- MnRuFeAl in R3m: PBEsol+DMFT largest local d moment surviving at long times in the paramagnet 2.574 Bohr magnetons, maximum instantaneous local moment of a d shell 2.968 Bohr magnetons
- Rb2Cd2OSe2 in C2/m, (010) surface, 10.6 Å film: GGA-PBEsol specific surface energy 0.43 J/m^2